DFT results

formula; space group; functional; result
Cs2PO4; P21/m; r²SCAN+rVV10 shifted to the HSE06 gap; "computed onset above band gap 0.07 eV; onset of direct absorption at 10 per μm 1.57 eV; direct absorption at 589 nm 0.00 per μm; efficiency of an ideal solar cell 0.5 μm thick by direct absorption 19.6 %"
Sc₂MgHfN; P4/mmm, tetragonal; DFT-r2SCAN; "interband ε2 (0.5 eV) 8.3; interband ε2 (0.75 eV) 19; interband ε2 (1 eV) 20; interband ε2 (1.25 eV) 21; interband ε2 (1.5 eV) 20; interband ε2 (2 eV) 16"
Ag₂PbMnF₈; P2/m, monoclinic; r²SCAN+U; "electrons per atom (filled shells, Ag 4d) 9.9; band centre from the valence band top (filled shells, Ag 4d) -1.09 eV; electrons per atom (filled shells, Pb 6s) 1.9; band centre from the valence band top (filled shells, Pb 6s) -5.86 eV; electrons per atom (filled shells, Pb 6p) 0.6; band centre from the valence band top (filled shells, Pb 6p) -4.35 eV"
UPu₂S₅; Pnma, orthorhombic; DFT-r2SCAN; "sizes of spin moments (with spin-orbit coupling, U) 1.70 μB; sizes of spin moments (with spin-orbit coupling, Pu) 4.63 μB; net spin moment (with spin-orbit coupling) 11.59 μB per formula unit"